{"formula": "Na2UBr6", "sg": "Fm-3m", "xc": "PBEsol", "maximum atom-resolved spin moment [μB]": 1.909}
{"formula": "Ca3YCr4O12", "sg": "Pm", "xc": "r2SCAN", "maximum atom-resolved spin moment [μB]": 2.390}
{"formula": "PuS", "sg": "Pm-3m", "xc": "PBEsol", "remark": "doubtful", "maximum atom-resolved spin moment [μB]": 5.138}
{"formula": "Li3CeSb2", "sg": "P-3m1", "case": "+2.4% shear strain between [11-20] and [1-100]", "xc": "r2SCAN+SOC", "maximum atom-resolved spin moment [μB]": 0.992, "maximum absolute local orbital moment [μB]": 0.206}
{"formula": "La2NiSe4", "sg": "Fmmm, No. 69", "xc": "r2SCAN0", "maximum atom-resolved spin moment [μB]": 1.435}
{"formula": "ordered CrTeBr0.5I0.5", "sg": "Pmm2, No. 25", "case": "FM ordering", "xc": "HSE06", "maximum atom-resolved spin moment [μB]": 3.315}
{"formula": "PbMoF6", "sg": "P312, No. 149", "case": "-1.5% strain applied along the [0001] axis", "xc": "HSE06", "maximum atom-resolved spin moment [μB]": 1.728, "strain energy [meV per atom]": 0.300, "tension-positive uniaxial stress [GPa]": -0.448}
{"formula": "Na2ScCrSe4", "sg": "P2/m, No. 10", "case": "↑↑ spin arrangement", "xc": "AM05", "maximum atom-resolved spin moment [μB]": 2.998}